Simulation summary

According to LAK, neutral antisite tin on the silver sublattice in cubic MgAgSn (F-43m) (supercell of 24 atoms) has a near-Fermi-level density of states (DOS, window half-width ≈ 0.4 eV) of 0.306 states/eV per atom. At the PBEsol level, a neutral vacancy on the palladium sublattice (site 2 of 5) in tetragonal WMnPd14 (P4/mmm) (supercell of 32 atoms) shows a near-Fermi-level density of states (DOS, window half-width ≈ 0.4 eV) of 1.119 states/eV per atom, a spin polarization ratio near the Fermi energy of 3.02 %, a total spin moment per cell of 8.313 Bohr magnetons and a max. atomic spin moment m_s of 3.816 Bohr magnetons. At the PBEsol level, tetragonal Ag10FeCu5 (P4mm) (middle dopant pair) shows a near-Fermi-level density of states (DOS, window half-width ≈ 0.4 eV) of 0.453 states/eV per atom, a spin polarization ratio near the Fermi energy of -37.40 %, a total spin moment per cell of 5.361 Bohr magnetons and a max. atomic spin moment m_s of 2.816 Bohr magnetons. According to r²SCAN, a chromium atom occupying a vanadium lattice site in cubic VNi3Se4 (P-43m) (site fraction 1/4) (remark: doubtful: the cells may be in different spin or electronic states, so their differences needn't come from the stated change) has a near-Fermi-level density of states (DOS, window half-width ≈ 0.4 eV) of 0.596 states/eV per atom. At the PBEsol level, neutral hydrogen at an interstitial site in hexagonal Rh3Zn (P63/mmc) (supercell of 24 atoms) shows a near-Fermi-level density of states (DOS, window half-width ≈ 0.4 eV) of 1.168 states/eV per atom. According to HSEsol, neutral carbon at an interstitial site in tetragonal Pt9Sn2Bi (P4/mmm) (supercell of 24 atoms) has a near-Fermi-level density of states (DOS, window half-width ≈ 0.4 eV) of 0.374 states/eV per atom. At the PBEsol level, a neutral vacancy on the tungsten sublattice in tetragonal W4MoO12 (I4/mmm) (supercell of 34 atoms) shows a near-Fermi-level density of states (DOS, window half-width ≈ 0.4 eV) of 0.244 states/eV per atom, a spin polarization ratio near the Fermi energy of -5.12 % and a max. atomic spin moment m_s of 1.274 Bohr magnetons. According to PBEsol+SOC, rhombohedral Sc2IrCo3 (R-3m) has a near-Fermi-level density of states (DOS, window half-width ≈ 0.4 eV) of 1.273 states/eV per atom. According to r²SCAN+rVV10, orthorhombic Y3Co (Pnma) has a near-Fermi-level density of states (DOS, window half-width ≈ 0.4 eV) of 1.071 states/eV per atom. At the PBEsol level, substitutional lead in α-Mg (site fraction 1/36) shows a near-Fermi-level density of states (DOS, window half-width ≈ 0.4 eV) of 0.381 states/eV per atom. According to r²SCAN+SOC, a neutral vacancy on the zinc sublattice in tetragonal Zr3AgZn2 (P4/mmm) (supercell of 24 atoms) has a near-Fermi-level density of states (DOS, window half-width ≈ 0.4 eV) of 0.810 states/eV per atom. At the HSE06 level, neutral antisite scandium on the titanium sublattice in monoclinic ScCoTiSi2 (C2/m) (supercell of 30 atoms) shows a near-Fermi-level density of states (DOS, window half-width ≈ 0.4 eV) of 0.363 states/eV per atom. At the TPSS level, a bromine atom occupying a boron lattice site (site 2 of 3) in tetragonal YB4 (P4/mbm) (6.25% Br doping) shows a near-Fermi-level density of states (DOS, window half-width ≈ 0.4 eV) of 0.220 states/eV per atom. At the OFR2 level, Re substituting for Ge in β-MoGe2 (I4/mmm) (1 in 18) shows a near-Fermi-level density of states (DOS, window half-width ≈ 0.4 eV) of 0.397 states/eV per atom. According to r²SCAN+SOC, a titanium atom occupying a hafnium lattice site (site 1 of 5) in tetragonal Hf12In3Ga (P4/mmm) (site fraction 1/24) has a near-Fermi-level density of states (DOS, window half-width ≈ 0.4 eV) of 0.820 states/eV per atom. According to PBEsol, a neutral vacancy on the antimony sublattice (site 3 of 3) in monoclinic Pt2SnSb3 (Pm) (supercell of 24 atoms) has a near-Fermi-level density of states (DOS, window half-width ≈ 0.4 eV) of 0.401 states/eV per atom.